First-principles data

pseudomorphic Os on Al(100)
functional: r²SCAN+rVV10
biaxial misfit strain (positive if stretched) (against fcc (100) at the same volume per atom): 4.5 %

pair of neutral Kr and W atoms in vacuum, head-on approach along the lowest potential curve found, at the stated c.m. energy
functional: scalar-relativistic ωB97M-V
remark: not checked against measurements
distance of closest approach (at 300 eV): 0.933 Å
distance of closest approach (at 1000 eV): 0.686 Å
distance of closest approach (at 3000 eV): 0.507 Å